According to PBE, a neutral Y vacancy in M'-YTaO4 (P2/c) (24-atom cell) has a mean radial displacement of the defect's first coordination shell (positive outward) of 0.162 angstrom and a maximum displacement of a host atom from its unrelaxed position of 0.291 angstrom.

At the PBE level, orthorhombic CdHgZnTe₃ (010) (#44) (6.7 Å thin film) shows an E_vac − E_VBM of 5.0 eV.

According to PBEsol, Li3Al2GaO6 (C2/m) has a cell volume per atom of 8 A^3/atom.

According to PBE, rhombohedral Cd₂SSe (112̄0) (#160) (8.4 Å thin film) has an electron affinity (EA) of 4.3 eV.

At the PBEsol level, a neutral vacant S site in tetragonal SnSSe (#109) (24 atoms per supercell, pure elements as reference) shows a formation energy E_f of 1.4 eV.

At the LDA level, a Ta substitutional on Mo (site 2 of 2) in monoclinic WMoS₂Se₂ (#6) (1 of 4 replaced) shows a calculated gap between the highest occupied and lowest unoccupied levels of 0.000 eV.

According to r2SCAN, orthorhombic WGeSi (001) (#63) (9.3 Å thin film) has an electronic density of states near the Fermi level (within about 0.2 eV) of 0.564 states/eV per atom.

At the LDA level, monoclinic Hf₂SeS₃ (#8) shows a cell volume per atom of 21 A^3/atom.